Computed values

* MgZnO2 (P-6m2), Cu substituting for Mg, 1 in 8: DFT (PBEsol) total magnetic moment per cell 1.001 μB, maximum local spin moment 0.594 μB
* TiO2 (Pnma), (010) surface, 5.7 Å film: hybrid DFT (HSE06) VBM depth below vacuum 8.9 eV; vs measured: TiO2 (phase not stated): ionisation energy 7.3 eV
* Hf3VO8 (C2/m): PET-OMat-S (machine-learned potential) bulk modulus K 208 GPa
* ordered Sr0.75Ca0.25Mg2 (P3m1): DFT (PBEsol) SrMg2–CaMg2 mixing energy (P63/mmc endmembers as reference) 2.145 meV/atom
* Ti6Si6C11As (P3m1), middle pair: DFT (PBEsol) pairwise interaction energy ΔE_int (positive = repulsive) -0.860 eV
* AsP (R3m): PW91 volume per atom 20 Å³/atom
* ordered WS1.2Se0.8 (Cm), neutral Se on the S site (site 4 of 6), 30-atom cell: HSE06@PBE calculated largest energy gap near the Fermi level 1.389 eV, calculated gap between the highest occupied and lowest unoccupied levels 1.389 eV
* AgAu7Zn8 (Pm-3m): DFT (PBEsol) density of states within about 0.4 eV of the Fermi energy 0.230 states/eV per atom
* PdTe (P4_2/m), neutral Pd interstitial, 32-atom cell: DFT (r2SCAN) density of states within about 0.4 eV of the Fermi energy 0.351 states/eV per atom
* CdMgBr2I2 (Pmm2), Te on the Br site (next to 2 Cd), 25% Te: DFT (LDA) total magnetic moment per cell 1 μB, maximum local spin moment 0.336 μB
* ordered Ge0.5Si0.5O2 (C222_1): DFT (r2SCAN) calculated largest energy gap near the Fermi level 5.039 eV, calculated gap between the highest occupied and lowest unoccupied levels 5.039 eV
* Mg2Zn2SiGeO8 (Imm2): DFT (LDA) electron band mass 0.30 m0